Compound; Space group; System; Method; Remark; Result; measured
rhombohedral SnSi5C6; R3, #146; [0001] axis strained uniaxially by -1%; DFT (PBEsol); -; "hole effective mass (harmonic mean over directions) 0.615 m0; E_strain 1.699 meV atom⁻¹; uniaxial normal stress (compression negative) -4.813 GPa"; -
La2TaNbO8; C2; +0.8% biaxial strain in the (100) plane; TASK; doubtful; hole effective mass (harmonic mean over directions) 1.856 m0; -
tetragonal Pb2SnTi3O9; P4/mmm, #123; -; r2SCAN meta-GGA; -; hole effective mass (harmonic mean over directions) 0.473 m0; -
orthorhombic Lu3NbO7; Pnma, #62; -; r2SCAN meta-GGA; -; hole effective mass (harmonic mean over directions) 1.855 m0; -
hexagonal BaAlBO3F2; P63/m, #176; under 4 GPa; HSE06 hybrid DFT; doubtful; hole effective mass (harmonic mean over directions) 4.560 m0; -
trigonal In4Al2P5As; P3m1, #156; biaxially strained by +1.6% in the (0001) plane, cell otherwise fixed; DFT (PBEsol); -; "hole effective mass (harmonic mean over directions) 0.183 m0; E_strain 6.364 meV atom⁻¹; average in-plane stress (tensile positive) 2.553 GPa"; -
triclinic C26H12F6N2S4; P-1, #2; -; rVV10; -; hole effective mass (harmonic mean over directions) 5.936 m0; -
InSiTe3; -; sheet, biaxial strain ε_∥ = -3%; HSEsol; doubtful; hole effective mass (harmonic mean over directions) 0.269 m0; -
rhombohedral carbon dioxide; R-3m, #166; -; DFT-LDA; -; "hole effective mass (harmonic mean over directions) 2.378 m0; Hill shear modulus 7.23 GPa; Young's modulus (Voigt–Reuss–Hill average) 18.72 GPa; second-order elastic constant C11 27.46 GPa; second-order elastic constant C12 14.76 GPa"; CO2 (solid, Pa-3): Young's modulus = 13.12 GPa (80 K)
tetragonal Na2ZnSiSe4; I-4, #82; under 2 GPa; rev-vdW-DF2+U; -; hole effective mass (harmonic mean over directions) 0.474 m0; -
Sr2CoGa2O6; C2/m; -; OFR2; doubtful; hole effective mass (harmonic mean over directions) 6.032 m0; -
trigonal Ba2GeTe3; P-3m1, #164; -; DFT-LDA; -; "hole effective mass (harmonic mean over directions) 1.202 m0; Hill shear modulus 22.14 GPa; Young's modulus (Voigt–Reuss–Hill average) 56.90 GPa; second-order elastic constant C11 70.50 GPa; second-order elastic constant C12 21.03 GPa"; -
tetragonal Al3B2P5; I-4m2, #119; lattice fixed to that of Al3B2As5; DFT (PBEsol); -; hole effective mass (harmonic mean over directions) 0.344 m0; -
rock-salt RbF; Fm-3m; -; DFT-LDA; doubtful; hole effective mass (harmonic mean over directions) 2.196 m0; -
Zn3InAlSe6; R3; -; r2SCAN meta-GGA; -; "hole effective mass (harmonic mean over directions) 0.520 m0; median of the energy distribution of optical transitions 5.768 eV"; -
orthorhombic ordered MgS0.25Se0.5Te0.25; Ama2, #40; -; mBJ; -; "hole effective mass (harmonic mean over directions) 0.653 m0; median of the energy distribution of optical transitions 6.983 eV"; -